Simulation summary

[r2SCAN+rVV10] Te2 V1 (C2/m, No. 12): rms atomic displacement of vanadium per Cartesian direction at 0 K = 0.050 Å, rms atomic displacement of tellurium per Cartesian direction at 0 K = 0.039 Å